## cubic ZrV₃N₄ (Pm3̄m)
v2-sregTM results
density of electronic states g(E) within roughly 0.4 eV on either side of the Fermi level: 0.846 states/eV per atom

## monoclinic KTlS₃ (Cc), selenium at the sulfur position (SeS) (next to 2 S), 1/24 substitution
DD-PBE0 results
calculated largest energy gap near the Fermi level: 2.050 eV
calculated energy of the lowest unoccupied state relative to the highest occupied state: 2.050 eV

## rhombohedral NaInSe₂ (R3̄m)
HSE06 hybrid DFT results
harmonic mean of the directional hole effective masses: 0.567 mₑ

## rhombohedral Pd₃AuSn₂Sb₆ (R3̄), (0001)-oriented surface, t_film = 3.8 Å
N12 results
calculated bandgap: 0.00 eV

## orthorhombic ScRh₆Ga₅ (Cmmm), (010)-oriented surface, t_film = 6.4 Å
r2SCAN meta-GGA results
average nearest-neighbor distance: 2.589 angstrom
slab thickness between the outermost nuclei: 4.518 angstrom
minimum atomic pair distance r_min: 2.551 angstrom

## hexagonal Ba₄OBr₆ (P6₃mc), strontium at the barium position (SrBa) (10-fold site), 1/16 substitution
HSE06 hybrid DFT results
lattice parameter along the a axis: 10.38 angstrom
unit-cell edge length c: 7.974 angstrom
avg. dopant–NN distance: 2.391 angstrom
ΔV_atom/V_atom: -0.622 %

## tetragonal Zr₅AlPb₂ (I4/mcm), (101)-oriented surface, t_film = 4.9 Å
DFT (PBEsol) results
electron work function: 3.84 eV

## orthorhombic Zn₂TaN₃ (Cmc2₁)
r2SCAN meta-GGA results
atomic volume: 12.6 A^3/atom

## orthorhombic HfO₂ (hafnium oxide) (Pmn2₁), (100)-oriented surface, t_film = 8.5 Å
DFT (PBEsol) results
E_vac − E_VBM: 5.23 eV

## trigonal AlB₃P₂As₂ (P3m1), selenium at the phosphorus position (SeP) (site 1 of 2), 1/8 substitution
TASK results
density of electronic states g(E) within roughly 0.4 eV on either side of the Fermi level: 0.117 states/eV per atom

## Cd3HgTe4 (I-42m), Se substituting for Te, 1 in 16
r2SCAN meta-GGA results
lattice parameter along the a axis: 6.541 angstrom
unit-cell edge length c: 13.05 angstrom
average distance from the dopant site to its 4 nearest neighbors: 2.702 angstrom
ΔV_atom/V_atom: -1.185 %

## monoclinic LaNi₆Cu₆ (C2/m), neutral copper vacancy (VCu) (site 2 of 3), 26-atom simulation cell
r2SCAN meta-GGA results
density of electronic states g(E) within roughly 0.4 eV on either side of the Fermi level: 0.868 states/eV per atom